Relaxed structures from a DFT study of the reaction O-H* + GaCl3 → O-GaCl2* + HCl (first ligand exchange) on hydroxylated bixbyite In2O3(111), with 3.4 bridging OH per nm²

They can include metastable forms and reference structures, such as a clean host or a free molecule. Learned potentials proposed many of the starting structures, and made any amorphous part.

A slab (Cl3GaH12In48O78), relaxed in r2SCAN+rVV10 with the first 49 atoms held:
142
Lattice="14.3236 0 0 -7.1618 12.4046 0 0 0 25" pbc="T T F"
H 4.276 0.312 6.001
H 11.913 3.546 6
H 5.291 8.563 6
H 0.086 6.326 6.257
H -1.729 9.163 6.256
H 1.632 9.319 6.257
O 4.125 0.157 6.938
O 12.12 3.493 6.937
O 5.232 8.755 6.94
O -0.043 6.332 7.211
O 1.694 9.202 7.211
O -1.659 9.272 7.21
O 3.449 5.996 7.622
O -3.697 6.417 7.621
O 0.241 12.394 7.621
O 8.838 3.029 7.812
O 5.363 3.233 7.812
O 7.277 6.14 7.812
O 10.528 0.131 7.859
O 2.008 3.218 7.858
O 8.942 9.053 7.859
In -1.904 5.331 8.169
In 3.492 8.091 8.17
In -1.595 11.385 8.169
In 3.666 1.933 8.328
In 7.031 1.986 8.265
In 10.812 2.209 8.328
In 9.084 5.096 8.264
In 5.364 5.319 8.264
In 7 8.26 8.328
In -0.003 8.269 8.389
In 1.7 5.216 8.525
In -3.497 8.32 8.525
In 1.79 11.269 8.525
In 0.347 2.245 8.673
In -5.394 10.978 8.673
In 5.04 11.583 8.672
O 1.87 0.644 8.817
O 12.826 1.298 8.816
O 6.782 10.46 8.818
O -0.257 4.351 9.133
O 3.517 10.007 9.134
O -3.268 10.448 9.133
O 5.279 0.783 9.196
O 11.002 4.181 9.196
O 5.197 7.437 9.195
O -1.653 7.294 9.305
O 1.667 7.327 9.305
O -0.021 10.185 9.306
O 7.324 2.234 10.335
O 5.447 4.941 10.324
O 8.716 5.199 10.328
O 10.545 1.846 10.533
O 3.476 2.338 10.524
O 7.449 8.214 10.518
O 1.944 4.879 10.683
O -3.908 8.281 10.685
O 1.962 11.649 10.702
O 0.284 2.016 10.849
O -5.559 11.139 10.846
O 5.26 11.646 10.852
In 2.056 0.87 11.172
In 5.424 1.276 11.21
In 12.528 1.341 11.165
In 10.496 4.048 11.209
In 5.56 7.062 11.204
In 6.888 10.179 11.168
In 0.004 4.14 11.299
In -3.584 10.332 11.313
In 3.571 10.317 11.302
In 7.158 4.127 11.365
In -2.057 7.394 11.449
In 8.77 1.201 11.5
In 3.817 4.211 11.461
In 1.785 6.92 11.453
In 8.9 6.985 11.452
In 0.268 10.487 11.46
O -0.295 6.248 11.765
O 1.883 9.016 11.767
O -1.607 9.533 11.773
O -1.931 3.379 11.945
O 5.194 9.028 11.941
O -3.258 12.383 11.952
O 10.838 5.935 12.111
O 3.761 6.415 12.131
O 6.909 0.061 12.159
O 5.59 3.042 12.366
O 8.886 3.33 12.401
O 6.995 6.029 12.366
O 1.627 0.965 13.308
O 12.593 0.959 13.339
O 7.172 10.479 13.304
O 9.018 7.492 13.448
O 9.185 0.927 13.535
O 0.295 3.954 13.465
O 3.318 4.062 13.463
O -3.889 10.193 13.486
O 3.589 10.629 13.461
O 1.483 6.974 13.801
O -1.862 7.613 13.801
O 0.361 10.199 13.792
In -0.35 6.027 13.945
In 2.095 9.074 13.954
In -1.778 9.678 13.957
In -1.612 3.045 14.08
In 5.359 9.388 14.109
In -3.686 12.328 14.116
In 7.144 12.391 14.218
In 3.493 6.044 14.331
In 10.646 6.35 14.302
In 0.16 12.394 14.348
In 5.198 3.159 14.441
In 7.275 6.285 14.44
In 10.834 0.08 14.481
In 1.889 2.92 14.474
In 8.867 2.968 14.492
In 8.745 9.292 14.466
O -2.03 5.02 14.695
O 8.962 5.051 14.846
O 3.776 8.13 14.768
O -1.794 11.596 14.775
O 6.99 2.086 14.852
O 5.467 5.226 14.871
O 3.657 1.82 15.035
O 6.911 8.287 15.031
O 10.946 2.261 15.21
O 0.014 1.943 15.379
O -5.512 11.398 15.399
O 5.456 11.412 15.352
O 2.171 4.772 15.682
O -4.11 8.112 15.679
O 1.914 11.838 15.663
H -0.178 2.064 16.321
H 5.425 11.439 16.32
H -5.458 11.513 16.354
H 2.24 4.786 16.64
H -4.198 7.976 16.627
H 1.918 11.959 16.618
Ga 11.02 2.411 17.061
Cl 8.991 3.036 17.521
Cl -1.634 3.63 17.705
Cl 11.364 0.393 17.892

A slab (Cl3GaH12In48O78), relaxed in r2SCAN+rVV10 with the first 49 atoms held:
142
Lattice="14.3236 0 0 -7.1618 12.4046 0 0 0 25" pbc="T T F"
H 4.276 0.312 6.001
H 11.913 3.546 6
H 5.291 8.563 6
H 0.086 6.326 6.257
H -1.729 9.163 6.256
H 1.632 9.319 6.257
O 4.125 0.157 6.938
O 12.12 3.493 6.937
O 5.232 8.755 6.94
O -0.043 6.332 7.211
O 1.694 9.202 7.211
O -1.659 9.272 7.21
O 3.449 5.996 7.622
O -3.697 6.417 7.621
O 0.241 12.394 7.621
O 8.838 3.029 7.812
O 5.363 3.233 7.812
O 7.277 6.14 7.812
O 10.528 0.131 7.859
O 2.008 3.218 7.858
O 8.942 9.053 7.859
In -1.904 5.331 8.169
In 3.492 8.091 8.17
In -1.595 11.385 8.169
In 3.666 1.933 8.328
In 7.031 1.986 8.265
In 10.812 2.209 8.328
In 9.084 5.096 8.264
In 5.364 5.319 8.264
In 7 8.26 8.328
In -0.003 8.269 8.389
In 1.7 5.216 8.525
In -3.497 8.32 8.525
In 1.79 11.269 8.525
In 0.347 2.245 8.673
In -5.394 10.978 8.673
In 5.04 11.583 8.672
O 1.87 0.644 8.817
O 12.826 1.298 8.816
O 6.782 10.46 8.818
O -0.257 4.351 9.133
O 3.517 10.007 9.134
O -3.268 10.448 9.133
O 5.279 0.783 9.196
O 11.002 4.181 9.196
O 5.197 7.437 9.195
O -1.653 7.294 9.305
O 1.667 7.327 9.305
O -0.021 10.185 9.306
O 7.329 2.234 10.332
O 5.463 4.938 10.321
O 8.721 5.183 10.338
O 3.477 2.354 10.513
O 7.454 8.209 10.527
O 10.545 1.828 10.55
O 1.941 4.889 10.681
O -3.905 8.271 10.689
O 1.957 11.644 10.715
O 0.305 2.035 10.835
O -5.563 11.137 10.844
O 5.252 11.652 10.847
In 2.058 0.872 11.149
In 12.561 1.362 11.117
In 5.398 1.302 11.189
In 10.496 4.031 11.208
In 5.574 7.064 11.203
In 6.888 10.187 11.162
In 0.008 4.158 11.307
In -3.576 10.325 11.32
In 3.568 10.319 11.312
In 7.163 4.114 11.371
In 3.818 4.229 11.446
In 8.758 1.179 11.523
In 1.788 6.939 11.459
In 8.907 6.974 11.464
In -2.061 7.392 11.465
In 0.264 10.478 11.479
O -0.284 6.26 11.772
O 1.891 9.033 11.806
O -1.604 9.54 11.8
O -1.923 3.394 11.929
O 5.198 9.043 11.925
O -3.274 12.388 11.923
O 6.874 0.08 12.102
O 10.829 5.909 12.127
O 3.766 6.417 12.098
O 5.592 3.041 12.373
O 8.893 3.247 12.396
O 6.999 6.014 12.376
O 12.736 0.97 13.245
O 1.645 0.998 13.292
O 7.173 10.493 13.312
O 3.322 4.085 13.447
O 0.282 3.969 13.481
O 9.015 7.462 13.468
O -3.91 10.184 13.475
O 3.62 10.68 13.505
O 9.084 0.741 13.635
O -1.888 7.6 13.749
O 1.491 6.997 13.808
O 0.365 10.267 13.822
In -0.343 6.062 13.964
In 2.091 9.091 14.015
In -1.785 9.662 14.021
In -1.651 3.093 14.087
In 5.385 9.401 14.086
In -3.732 12.355 14.079
In 0.036 0.001 14.22
In 7.141 0.066 14.257
In 11 0.234 14.26
In 3.508 6.058 14.307
In 10.655 6.332 14.327
In 5.201 3.2 14.444
In 8.953 2.946 14.482
In 1.895 2.956 14.471
In 7.289 6.286 14.455
In 8.757 9.28 14.467
O 3.842 8.11 14.652
O -1.891 11.64 14.707
O -1.99 5.062 14.785
O 7.014 2.173 14.89
O 8.963 5.027 14.879
O 5.471 5.251 14.887
O 3.659 1.855 15.032
O 10.925 2.254 14.962
O 6.924 8.304 15.035
O 0.026 1.955 15.389
O -5.497 11.414 15.404
O 5.458 11.541 15.383
O 2.188 4.799 15.682
O -4.16 8.064 15.675
H -0.118 1.971 16.342
H 5.444 11.462 16.343
H -5.413 11.548 16.355
O 0.548 12.173 16.382
H 2.314 4.809 16.635
H -3.894 8.158 16.594
Cl -1.123 9.125 16.679
Cl 2.326 9.648 16.747
H 7.287 0.517 16.822
Ga 0.419 10.592 17.319
Cl 0.191 11.015 19.403

A slab (Cl3GaH12In48O78), relaxed in r2SCAN+rVV10 with the first 49 atoms held:
142
Lattice="14.3236 0 0 -7.1618 12.4046 0 0 0 25" pbc="T T F"
H 4.276 0.312 6.001
H 11.913 3.546 6
H 5.291 8.563 6
H 0.086 6.326 6.257
H -1.729 9.163 6.256
H 1.632 9.319 6.257
O 4.125 0.157 6.938
O 12.12 3.493 6.937
O 5.232 8.755 6.94
O -0.043 6.332 7.211
O 1.694 9.202 7.21
O -1.659 9.272 7.21
O 3.449 5.996 7.622
O -3.696 6.416 7.621
O 0.241 12.394 7.621
O 8.838 3.029 7.812
O 5.363 3.233 7.812
O 7.277 6.14 7.812
O 10.528 0.13 7.859
O 2.008 3.218 7.858
O 8.942 9.052 7.859
In -1.904 5.331 8.169
In 3.492 8.091 8.17
In -1.595 11.385 8.169
In 3.666 1.933 8.328
In 7.031 1.986 8.265
In 10.812 2.209 8.328
In 9.084 5.096 8.264
In 5.364 5.319 8.264
In 7 8.26 8.328
In -0.003 8.269 8.389
In 1.7 5.216 8.525
In -3.497 8.32 8.525
In 1.79 11.269 8.525
In 0.347 2.245 8.673
In -5.394 10.978 8.673
In 5.04 11.583 8.672
O 1.87 0.644 8.817
O 12.826 1.298 8.816
O 6.782 10.46 8.818
O -0.257 4.351 9.133
O 3.517 10.007 9.134
O -3.268 10.448 9.133
O 5.279 0.783 9.196
O 11.002 4.181 9.196
O 5.198 7.437 9.195
O -1.653 7.294 9.305
O 1.667 7.327 9.305
O -0.021 10.185 9.306
O 7.324 2.234 10.335
O 5.447 4.941 10.324
O 8.716 5.199 10.327
O 10.545 1.846 10.532
O 3.476 2.338 10.524
O 7.449 8.215 10.518
O 1.944 4.879 10.683
O -3.908 8.281 10.685
O 1.962 11.649 10.703
O 0.284 2.016 10.849
O -5.56 11.139 10.846
O 5.26 11.646 10.852
In 2.056 0.87 11.172
In 5.424 1.276 11.21
In 12.528 1.341 11.165
In 10.496 4.048 11.209
In 5.56 7.062 11.203
In 6.887 10.179 11.168
In 0.004 4.14 11.299
In -3.584 10.332 11.312
In 3.571 10.317 11.302
In 7.158 4.127 11.365
In -2.058 7.395 11.448
In 8.77 1.201 11.499
In 3.817 4.211 11.461
In 1.786 6.921 11.453
In 8.9 6.985 11.452
In 0.268 10.487 11.46
O -0.295 6.248 11.765
O 1.884 9.016 11.766
O -1.608 9.533 11.773
O -1.932 3.379 11.945
O 5.194 9.028 11.94
O -3.258 12.383 11.952
O 10.838 5.935 12.111
O 3.761 6.415 12.132
O 6.909 0.062 12.158
O 5.59 3.042 12.367
O 8.886 3.33 12.4
O 6.995 6.029 12.366
O 1.627 0.964 13.308
O 12.593 0.959 13.34
O 7.171 10.479 13.304
O 9.018 7.492 13.448
O 9.186 0.928 13.535
O 0.295 3.954 13.465
O 3.319 4.061 13.463
O -3.89 10.194 13.486
O 3.589 10.629 13.462
O 1.483 6.974 13.8
O -1.862 7.613 13.801
O 0.361 10.198 13.791
In -0.35 6.028 13.945
In 2.095 9.074 13.954
In -1.779 9.678 13.957
In -1.612 3.045 14.08
In 5.359 9.387 14.109
In -3.686 12.328 14.115
In 7.143 12.391 14.219
In 3.493 6.043 14.332
In 10.646 6.351 14.302
In 0.16 12.393 14.348
In 5.199 3.158 14.441
In 7.276 6.285 14.44
In 10.833 0.08 14.481
In 1.89 2.919 14.474
In 8.868 2.967 14.491
In 8.744 9.293 14.466
O -2.03 5.02 14.697
O 8.963 5.05 14.843
O 3.776 8.129 14.768
O -1.794 11.596 14.775
O 6.99 2.085 14.853
O 5.468 5.225 14.871
O 3.657 1.82 15.034
O 6.911 8.286 15.031
O 10.946 2.26 15.211
O 0.014 1.942 15.378
O -5.514 11.397 15.399
O 5.456 11.414 15.354
O 2.173 4.773 15.682
O -4.11 8.112 15.678
O 1.911 11.836 15.66
H -0.178 2.066 16.32
H 5.424 11.441 16.321
H -5.462 11.512 16.355
H 2.241 4.789 16.64
H -4.192 7.979 16.627
H 1.918 11.952 16.616
Ga 11.018 2.407 17.062
Cl 8.995 3.05 17.524
Cl -1.622 3.607 17.713
Cl 11.343 0.384 17.891

A slab (Cl2GaH11In48O78), relaxed in r2SCAN+rVV10 with the first 49 atoms held:
140
Lattice="14.3236 0 0 -7.1618 12.4046 0 0 0 25" pbc="T T F"
H 4.276 0.312 6.001
H 11.913 3.546 6
H 5.291 8.563 6
H 0.086 6.326 6.257
H -1.729 9.163 6.256
H 1.632 9.319 6.257
O 4.125 0.157 6.938
O 12.12 3.493 6.937
O 5.232 8.755 6.94
O -0.043 6.332 7.211
O 1.694 9.202 7.211
O -1.659 9.272 7.21
O 3.449 5.996 7.622
O -3.697 6.417 7.621
O 0.241 12.394 7.621
O 8.838 3.029 7.812
O 5.363 3.233 7.812
O 7.277 6.14 7.812
O 10.528 0.131 7.859
O 2.008 3.218 7.858
O 8.942 9.053 7.859
In -1.904 5.331 8.169
In 3.492 8.091 8.17
In -1.595 11.385 8.169
In 3.666 1.933 8.328
In 7.031 1.986 8.265
In 10.812 2.209 8.328
In 9.084 5.096 8.264
In 5.364 5.319 8.264
In 7 8.26 8.328
In -0.003 8.269 8.389
In 1.7 5.216 8.525
In -3.497 8.32 8.525
In 1.79 11.269 8.525
In 0.347 2.245 8.673
In -5.394 10.978 8.673
In 5.04 11.583 8.672
O 1.87 0.644 8.817
O 12.826 1.298 8.816
O 6.782 10.46 8.818
O -0.257 4.351 9.133
O 3.517 10.007 9.134
O -3.268 10.448 9.133
O 5.279 0.783 9.196
O 11.002 4.181 9.196
O 5.197 7.437 9.195
O -1.653 7.294 9.305
O 1.667 7.327 9.305
O -0.021 10.185 9.306
O 7.323 2.228 10.338
O 5.449 4.94 10.327
O 8.725 5.186 10.339
O 3.475 2.353 10.521
O 7.45 8.206 10.523
O 10.542 1.83 10.551
O 1.941 4.888 10.682
O -3.9 8.276 10.693
O 1.957 11.652 10.712
O 0.3 2.03 10.836
O -5.552 11.14 10.834
O 5.259 11.647 10.844
In 12.552 1.354 11.142
In 2.054 0.87 11.166
In 5.386 1.312 11.186
In 10.5 4.032 11.212
In 5.565 7.078 11.213
In 6.893 10.18 11.171
In 0.004 4.148 11.306
In -3.579 10.335 11.314
In 3.578 10.332 11.319
In 7.157 4.119 11.365
In 0.265 10.481 11.44
In 8.765 1.183 11.531
In 3.812 4.231 11.464
In 1.782 6.93 11.453
In 8.905 6.978 11.465
In -2.061 7.388 11.46
O -0.291 6.259 11.768
O 1.864 9.037 11.779
O -1.591 9.541 11.79
O -1.923 3.395 11.928
O 5.191 9.047 11.962
O -3.262 12.39 11.95
O 6.855 0.056 12.085
O 10.84 5.915 12.13
O 3.759 6.429 12.121
O 5.594 3.041 12.385
O 8.882 3.252 12.39
O 6.999 6.018 12.371
O 1.637 0.981 13.295
O 12.687 0.96 13.263
O 7.242 10.461 13.273
O 0.278 3.969 13.472
O 3.307 4.084 13.463
O 9.037 7.47 13.463
O -3.88 10.187 13.473
O 3.564 10.682 13.492
O 9.049 0.731 13.653
O 1.484 6.999 13.794
O -1.859 7.622 13.786
In 2.098 9.092 13.947
O 0.366 10.266 13.909
In -0.338 6.043 13.957
In -1.79 9.676 13.972
In -1.656 3.082 14.097
In -3.74 12.341 14.113
In 7.106 0.082 14.205
In 5.383 9.44 14.15
In 7.172 12.374 14.218
In 3.492 6.072 14.332
In 10.656 6.34 14.332
In 10.967 0.212 14.36
In 7.275 6.29 14.45
In 1.872 2.937 14.48
In 8.933 2.963 14.475
In 5.18 3.198 14.453
In 8.756 9.286 14.46
O 3.785 8.153 14.734
O -1.992 5.074 14.777
O -1.859 11.61 14.784
O 7.001 2.135 14.887
O 10.888 2.321 14.924
O 8.944 5.044 14.887
O 5.456 5.25 14.882
O 3.656 1.841 15.029
O 6.929 8.285 15.023
O 5.583 11.359 15.309
O 0.007 1.953 15.356
O -5.464 11.407 15.393
O 2.169 4.803 15.68
O -4.073 8.135 15.675
H -0.161 1.836 16.306
H -5.465 11.543 16.348
O 3.359 12.295 16.517
H 2.262 4.818 16.637
H -4.164 8.027 16.626
H 10.413 0.78 16.877
Ga 4.99 11.495 17.043
Cl 4.672 9.619 18.002
Cl 13.394 0.536 18.118

A slab (Cl2GaH11In48O78), relaxed in r2SCAN+rVV10 with the first 49 atoms held:
140
Lattice="14.3236 0 0 -7.1618 12.4046 0 0 0 25" pbc="T T F"
H 4.276 0.312 6.001
H 11.913 3.546 6
H 5.291 8.563 6
H 0.086 6.326 6.257
H -1.729 9.163 6.256
H 1.632 9.319 6.257
O 4.125 0.157 6.938
O 12.12 3.493 6.937
O 5.232 8.755 6.94
O -0.043 6.332 7.211
O 1.694 9.202 7.211
O -1.659 9.272 7.21
O 3.449 5.996 7.622
O -3.697 6.417 7.621
O 0.241 12.394 7.621
O 8.838 3.029 7.812
O 5.363 3.233 7.812
O 7.277 6.14 7.812
O 10.528 0.131 7.859
O 2.008 3.218 7.858
O 8.942 9.053 7.859
In -1.904 5.331 8.169
In 3.492 8.091 8.17
In -1.595 11.385 8.169
In 3.666 1.933 8.328
In 7.031 1.986 8.265
In 10.812 2.209 8.328
In 9.084 5.096 8.264
In 5.364 5.319 8.264
In 7 8.26 8.328
In -0.003 8.269 8.389
In 1.7 5.216 8.525
In -3.497 8.32 8.525
In 1.79 11.269 8.525
In 0.347 2.245 8.673
In -5.394 10.978 8.673
In 5.04 11.583 8.672
O 1.87 0.644 8.817
O 12.826 1.298 8.816
O 6.782 10.46 8.818
O -0.257 4.351 9.133
O 3.517 10.007 9.134
O -3.268 10.448 9.133
O 5.279 0.783 9.196
O 11.002 4.181 9.196
O 5.197 7.437 9.195
O -1.653 7.294 9.305
O 1.667 7.327 9.305
O -0.021 10.185 9.306
O 7.323 2.228 10.338
O 5.449 4.94 10.327
O 8.725 5.186 10.339
O 3.474 2.353 10.521
O 7.45 8.206 10.523
O 10.542 1.83 10.551
O 1.941 4.888 10.682
O -3.9 8.276 10.693
O 1.957 11.652 10.711
O 0.301 2.03 10.837
O -5.551 11.14 10.834
O 5.259 11.648 10.844
In 12.553 1.354 11.142
In 2.054 0.87 11.166
In 5.386 1.312 11.186
In 10.5 4.033 11.212
In 5.566 7.077 11.213
In 6.893 10.18 11.171
In 0.004 4.148 11.306
In -3.579 10.335 11.314
In 3.578 10.332 11.319
In 7.157 4.12 11.365
In 0.265 10.481 11.44
In 8.765 1.183 11.531
In 3.811 4.23 11.464
In 1.782 6.93 11.453
In 8.905 6.978 11.465
In -2.061 7.388 11.46
O -0.291 6.259 11.768
O 1.864 9.037 11.778
O -1.591 9.541 11.79
O -1.923 3.395 11.928
O 5.191 9.047 11.962
O -3.262 12.39 11.951
O 6.854 0.056 12.085
O 10.84 5.914 12.131
O 3.759 6.429 12.12
O 5.593 3.041 12.385
O 8.882 3.252 12.389
O 6.999 6.018 12.371
O 1.637 0.98 13.296
O 12.688 0.96 13.263
O 7.242 10.462 13.272
O 0.278 3.969 13.474
O 3.306 4.083 13.463
O 9.037 7.47 13.463
O -3.881 10.188 13.473
O 3.563 10.683 13.49
O 9.048 0.732 13.652
O 1.484 7 13.793
O -1.859 7.622 13.786
In 2.097 9.093 13.947
O 0.366 10.266 13.908
In -0.339 6.043 13.957
In -1.791 9.676 13.971
In -1.657 3.082 14.097
In 5.383 9.44 14.149
In -3.74 12.341 14.113
In 7.106 0.081 14.204
In 7.172 12.374 14.219
In 3.492 6.072 14.33
In 10.656 6.34 14.332
In 10.967 0.213 14.359
In 7.276 6.29 14.45
In 1.872 2.938 14.483
In 8.933 2.963 14.474
In 5.18 3.198 14.453
In 8.756 9.287 14.46
O 3.785 8.153 14.732
O -1.992 5.074 14.778
O -1.86 11.61 14.784
O 7 2.135 14.886
O 10.888 2.32 14.924
O 8.944 5.043 14.887
O 5.457 5.25 14.88
O 3.655 1.841 15.031
O 6.929 8.286 15.023
O 5.581 11.359 15.308
O 0.008 1.953 15.358
O -5.464 11.406 15.394
O 2.174 4.808 15.681
O -4.073 8.135 15.675
H -0.162 1.837 16.308
H -5.467 11.54 16.35
O 3.348 12.281 16.51
H 2.27 4.834 16.638
H -4.16 8.028 16.627
H 10.39 0.759 16.883
Ga 4.979 11.484 17.04
Cl 4.659 9.601 17.986
Cl 13.375 0.523 18.124

A slab (Cl2GaH11In48O78), relaxed in r2SCAN+rVV10 with the first 49 atoms held:
140
Lattice="14.3236 0 0 -7.1618 12.4046 0 0 0 25" pbc="T T F"
H 4.276 0.312 6.001
H 11.913 3.546 6
H 5.291 8.563 6
H 0.086 6.326 6.257
H -1.729 9.163 6.256
H 1.632 9.319 6.257
O 4.125 0.157 6.938
O 12.12 3.493 6.937
O 5.232 8.755 6.94
O -0.043 6.332 7.211
O 1.694 9.202 7.211
O -1.659 9.272 7.21
O 3.449 5.996 7.622
O -3.697 6.417 7.621
O 0.241 12.394 7.621
O 8.838 3.029 7.812
O 5.363 3.233 7.812
O 7.277 6.14 7.812
O 10.528 0.131 7.859
O 2.008 3.218 7.858
O 8.942 9.053 7.859
In -1.904 5.331 8.169
In 3.492 8.091 8.17
In -1.595 11.385 8.169
In 3.666 1.933 8.328
In 7.031 1.986 8.265
In 10.812 2.209 8.328
In 9.084 5.096 8.264
In 5.364 5.319 8.264
In 7 8.26 8.328
In -0.003 8.269 8.389
In 1.7 5.216 8.525
In -3.497 8.32 8.525
In 1.79 11.269 8.525
In 0.347 2.245 8.673
In -5.394 10.978 8.673
In 5.04 11.583 8.672
O 1.87 0.644 8.817
O 12.826 1.298 8.816
O 6.782 10.46 8.818
O -0.257 4.351 9.133
O 3.517 10.007 9.134
O -3.268 10.448 9.133
O 5.279 0.783 9.196
O 11.002 4.181 9.196
O 5.197 7.437 9.195
O -1.653 7.294 9.305
O 1.667 7.327 9.305
O -0.021 10.185 9.306
O 7.278 2.258 10.342
O 5.421 4.939 10.342
O 8.713 5.206 10.324
O 10.535 1.845 10.516
O 7.461 8.226 10.515
O 3.478 2.358 10.562
O 1.946 4.871 10.724
O -3.904 8.275 10.676
O 1.951 11.639 10.688
O 0.289 2.024 10.85
O -5.555 11.137 10.84
O 5.257 11.638 10.83
In 2.05 0.863 11.152
In 5.401 1.304 11.219
In 12.518 1.34 11.173
In 10.496 4.045 11.209
In 5.599 7.08 11.186
In 6.887 10.193 11.168
In -0.026 4.142 11.31
In -3.572 10.323 11.295
In 3.575 10.332 11.311
In 7.142 4.144 11.375
In 1.779 6.926 11.441
In -2.058 7.393 11.449
In 8.745 1.198 11.458
In 8.915 6.986 11.454
In 0.265 10.489 11.456
In 3.808 4.215 11.556
O -0.275 6.271 11.778
O 1.894 9.003 11.787
O -1.599 9.52 11.762
O -3.273 12.375 11.932
O -1.94 3.383 11.962
O 5.201 9.03 11.953
O 6.855 0.053 12.121
O 10.846 5.933 12.121
O 3.777 6.428 12.091
O 5.535 3.083 12.435
O 8.869 3.328 12.367
O 7.019 6.052 12.361
O 12.587 0.899 13.266
O 1.666 0.982 13.305
O 7.194 10.522 13.295
O 9.115 0.825 13.445
O 0.258 3.985 13.478
O 9.048 7.513 13.452
O -3.865 10.156 13.452
O 3.594 10.667 13.459
O 3.304 4.171 13.695
O -1.848 7.614 13.791
O 0.364 10.196 13.775
In -0.35 6.046 13.949
O 1.541 6.942 13.91
In 2.11 9.12 13.971
In -1.755 9.666 13.951
In 5.388 9.478 14.112
In -3.678 12.248 14.073
In 14.278 0.017 14.238
In -1.723 3.031 14.16
In 3.674 6.217 14.213
In 7.323 0.003 14.319
In 1.802 2.867 14.344
In -3.656 6.35 14.33
In 8.968 2.963 14.443
In 7.36 6.355 14.433
In 10.82 0.173 14.454
In 8.765 9.325 14.476
In 5.331 3.253 14.556
O -2.004 5.058 14.761
O 5.536 5.355 14.809
O 3.812 8.219 14.788
O -1.777 11.582 14.755
O 7.083 2.123 14.866
O 8.98 5.064 14.866
O 3.835 1.73 14.998
O 10.843 2.258 15.032
O 6.932 8.345 15.026
O -5.469 11.425 15.35
O -0.349 1.814 15.362
O 5.422 11.406 15.382
O -4.09 8.136 15.671
O 1.915 11.839 15.659
H 0.235 2.147 16.091
H 5.519 11.341 16.339
H -5.287 11.599 16.29
O 1.759 2.93 16.402
H -4.101 8.071 16.63
H 1.859 11.968 16.61
Ga 3.276 2.062 16.79
Cl 4.962 3.367 17.363
Cl 3.114 0.22 17.942

A slab (Cl2GaH11In48O78), relaxed in r2SCAN+rVV10 with the first 49 atoms held:
140
Lattice="14.3236 0 0 -7.1618 12.4046 0 0 0 25" pbc="T T F"
H 4.276 0.312 6.001
H 11.913 3.546 6
H 5.291 8.563 6
H 0.086 6.326 6.257
H -1.729 9.163 6.256
H 1.632 9.319 6.257
O 4.125 0.157 6.938
O 12.12 3.493 6.937
O 5.232 8.755 6.94
O -0.043 6.332 7.211
O 1.694 9.202 7.21
O -1.659 9.272 7.21
O 3.449 5.996 7.622
O -3.696 6.416 7.621
O 0.241 12.394 7.621
O 8.838 3.029 7.812
O 5.363 3.233 7.812
O 7.277 6.14 7.812
O 10.528 0.13 7.859
O 2.008 3.218 7.858
O 8.942 9.052 7.859
In -1.904 5.331 8.169
In 3.492 8.091 8.17
In -1.595 11.385 8.169
In 3.666 1.933 8.328
In 7.031 1.986 8.265
In 10.812 2.209 8.328
In 9.084 5.096 8.264
In 5.364 5.319 8.264
In 7 8.26 8.328
In -0.003 8.269 8.389
In 1.7 5.216 8.525
In -3.497 8.32 8.525
In 1.79 11.269 8.525
In 0.347 2.245 8.673
In -5.394 10.978 8.673
In 5.04 11.583 8.672
O 1.87 0.644 8.817
O 12.826 1.298 8.816
O 6.782 10.46 8.818
O -0.257 4.351 9.133
O 3.517 10.007 9.134
O -3.268 10.448 9.133
O 5.279 0.783 9.196
O 11.002 4.181 9.196
O 5.198 7.437 9.195
O -1.653 7.294 9.305
O 1.667 7.327 9.305
O -0.021 10.185 9.306
O 7.324 2.228 10.337
O 5.449 4.94 10.327
O 8.724 5.186 10.339
O 3.474 2.353 10.521
O 7.45 8.207 10.523
O 10.542 1.83 10.551
O 1.941 4.888 10.683
O -3.9 8.276 10.693
O 1.957 11.652 10.712
O 0.3 2.03 10.837
O -5.551 11.14 10.834
O 5.26 11.648 10.844
In 12.553 1.354 11.142
In 2.054 0.87 11.166
In 5.386 1.312 11.186
In 10.5 4.033 11.212
In 5.565 7.078 11.213
In 6.893 10.18 11.171
In 0.004 4.148 11.306
In -3.579 10.335 11.314
In 3.578 10.332 11.319
In 7.157 4.12 11.365
In 0.265 10.481 11.441
In 8.765 1.184 11.531
In 3.812 4.23 11.464
In 1.782 6.93 11.453
In 8.905 6.978 11.465
In -2.061 7.388 11.459
O -0.291 6.259 11.768
O 1.865 9.038 11.778
O -1.592 9.54 11.789
O -1.923 3.395 11.928
O 5.191 9.047 11.962
O -3.263 12.39 11.951
O 6.854 0.056 12.084
O 10.84 5.914 12.13
O 3.759 6.429 12.12
O 5.594 3.041 12.385
O 8.882 3.252 12.389
O 6.999 6.018 12.371
O 1.637 0.981 13.296
O 12.688 0.96 13.264
O 7.243 10.462 13.273
O 0.278 3.969 13.474
O 3.306 4.083 13.463
O 9.037 7.47 13.463
O -3.88 10.187 13.473
O 3.563 10.683 13.491
O 9.048 0.732 13.652
O 1.484 7 13.793
O -1.859 7.622 13.786
In 2.098 9.093 13.946
O 0.366 10.266 13.906
In -0.339 6.043 13.956
In -1.79 9.676 13.971
In -1.656 3.082 14.097
In 5.383 9.44 14.15
In -3.74 12.341 14.113
In 7.105 0.082 14.204
In 7.172 12.374 14.22
In 3.493 6.072 14.331
In 10.656 6.34 14.332
In 10.967 0.213 14.36
In 7.276 6.29 14.449
In 1.873 2.937 14.481
In 8.933 2.963 14.474
In 5.18 3.198 14.453
In 8.756 9.286 14.46
O 3.785 8.153 14.733
O -1.992 5.074 14.778
O -1.86 11.61 14.784
O 7 2.135 14.886
O 10.888 2.321 14.924
O 8.944 5.043 14.887
O 5.457 5.25 14.88
O 3.656 1.842 15.03
O 6.929 8.285 15.023
O 5.583 11.357 15.309
O 0.008 1.952 15.359
O -5.463 11.407 15.394
O 2.173 4.807 15.679
O -4.074 8.133 15.675
H -0.161 1.837 16.308
H -5.464 11.542 16.349
O 3.35 12.28 16.511
H 2.267 4.831 16.636
H -4.162 8.025 16.627
H 10.391 0.756 16.886
Ga 4.983 11.485 17.041
Cl 4.667 9.604 17.993
Cl 13.375 0.526 18.125
